{"compound": "underdense amorphous InGaZnO4 of density 5.24 g/cm³", "system": "O atom (bonded to 1 Ga and 2 Zn; 3.22 Å from the defect) at an O vacancy holding one H (charge -1; as H on metal; the missing O was bonded to 1 In, 1 Ga and 1 Zn; nearest metals In at 1.5 Å, Ga at 1.7 Å, Zn at 1.9 Å, Zn at 3.4 Å and Zn at 3.4 Å)", "method": "LAK on r²SCAN geometries", "remark": "such values missed their lab check; a learned potential made the glass; metals trap two of the electrons, and in HSE06 such forms are almost never as stable as charge +1", "quadrupole coupling C_Q of ¹⁷O [MHz]": 3.60}